compound; functional; VBO (film − the substrate) [eV]
hexagonal Si3N4 (10-10)/Bi2Te2Se (0001) heterojunction; r²SCAN+rVV10 with HSE06 band edges; -1.24